Calculated properties

With HSE06, we obtain for a Si antisite on the C site paired with Ti incorporated on the Si sublattice in 4H-silicon carbide (4H polytype, charge +3, spin 1/2, on the quasi-cubic site of C and the quasi-cubic site of Si, about Cs symmetry, nucleus: C with 4 Si at 1.87 to 1.90 Å, 3.74 Å from the atom with the most spin, mean of 2 alike) (remark: the ground state is unsure) a smallest-magnitude principal value of the ¹³C hyperfine tensor of 1.66 MHz, a principal ¹³C hyperfine coupling constant of intermediate magnitude of 1.89 MHz, a largest-magnitude principal value of the ¹³C hyperfine tensor of 6.32 MHz and a core-polarization contribution to the ¹³C isotropic hyperfine coupling constant of -1.19 MHz.